First-principles data

Compound  Space group  Case  Functional  Result  observed
ScAl6GaAs8  P3m1  -  mTASK  directionally averaged hole effective mass (harmonic mean) 0.364 m_e  -
ScTi4Mg5  P4/mmm  -  MS0  net spin moment 0.49 μB per atom  -
C14H18Br2At2N2  P-1  -  PET-MAD-S 1.6 (machine-learned potential)  frequency of the lowest Γ-point optical mode (negative values denote imaginary frequencies) 23.80 cm^-1  -
ScAgCu2F8  I-4  +3.6% biaxial strain in the (001) plane, other dimensions held  r2SCAN meta-GGA  net spin moment 0.17 μB per atom  -
KNaCu2S2  Pnnm  -  r2SCAN meta-GGA  directionally averaged hole effective mass (harmonic mean) 0.292 m_e; total-energy difference E − E(ordered Imm2) -1.360 meV per atom  -
BeHg2Se2Te  P3m1  -  WC  computed band gap Eg 0.00 eV  -
SrMoO3  Imma  -  r2SCAN meta-GGA  unit-cell parameter a 5.615 Å; unit-cell parameter b 7.940 Å; lattice parameter c 5.617 Å; ρ 6.141 g/cm^3; avg. NN distance rNN 2.139 Å  SrMoO3 (perovskite, Pm-3m): density = 6.12 g/cm³ (from unit-cell volume)
Ta2Ru2Al  P4/mbm  -  r2SCAN meta-GGA  ρ 11.91 g/cm^3; avg. NN distance rNN 2.638 Å; unit-cell parameter a 7.339 Å; lattice parameter c 3.060 Å; average of the 9 shortest interatomic distances from the Ru site 2.715 Å  -